Calculated properties

Within B3LYP-D4/C-PCM with 12 explicit outer waters, [Co(HO2)(O2)(H2O)4]⁰(aq) (octahedral, quintet, ligand bound by 2 O, protonated at O; ligand, in any protonation state: peroxide) (remark: a ligand is largely a radical, so the oxidation state is only formal) is found to have an avg. d(Co–O_ligand) of 2.046 angstrom, a mean Co–O(water) bond distance of 2.170 angstrom, a total number of HBs donated to the outer solvating waters of 6 and a number of hydrogen bonds accepted from outer-sphere water molecules of 5.